Simulation summary

formula & symmetry & system & functional & result \\
\hline
SnCoEr & No. 62 & 119Sn Mössbauer spectrum & r²SCAN & δ(Sn) relative to CaSnO$_{3}$ or SnO$_{2}$ 1.61 mm/s; Sn quadrupole splitting -0.50 mm/s; zz component of the Sn electric-field-gradient tensor in its principal axis system 5.78 ×10²¹ V/m²; EFG asymmetry parameter η at the Sn site 0.52 \\
Rh$_{2}$Bi$_{5}$O$_{12}$ & No. 12 & - & r²SCAN & O 2p PDOS per atom integrated over occupied states 4.9; DOS-weighted average of E − E$_{F}$ over occupied O 2p states -3.65 eV \\
Zn$_{2}$CdK$_{3}$F$_{9}$ & No. 164 & - & r²SCAN & average Bader volume per K atom 18.8 Å^3; average Bader volume per Cd atom 13.4 Å^3; average Bader volume per Zn atom 8.3 Å^3; average Bader volume per F atom 14.3 Å^3 \\
IrMgLaO$_{6}$ & No. 149 & - & r²SCAN & avg. spin mag. moment per Ir (own + induced) 1.98 Bohr magnetons \\
Ru$_{2}$YAs$_{2}$ & No. 139 & - & r²SCAN & Y 4d PDOS per atom integrated over occupied states 2.0; DOS-weighted average of E − E$_{F}$ over occupied Y 4d states -3.07 eV; Ru 4d PDOS per atom integrated over occupied states 7.5; DOS-weighted average of E − E$_{F}$ over occupied Ru 4d states -2.92 eV; As 4s PDOS per atom integrated over occupied states 1.5; DOS-weighted average of E − E$_{F}$ over occupied As 4s states -12.76 eV \\
BaAsO$_{3}$ & No. 1 & - & r2SCAN shifted to the HSE06 gap & E$_{onset}$ (direct absorption, α = 1/μm) 5.13 eV; computed optical absorption onset relative to E$_{g}$ 0.20 eV; E$_{onset}$ (direct absorption, α = 10/μm) 5.34 eV; direct contribution to the absorption coefficient at 589 nm 0.00 per μm; theoretical maximum power conversion efficiency of a 0.5 μm thick solar cell from direct absorption 0.0 % \\
Cr$_{2}$W & No. 227 & - & r²SCAN & E$_{f}$ 0.27 eV atom⁻¹ \\
Al$_{3}$Rh$_{2}$V & No. 123 & - & r²SCAN & color coordinate L* 77; redness (a*) 0.00; yellowness (b*) 5; chroma in the CIE L*a*b* colour space 5 \\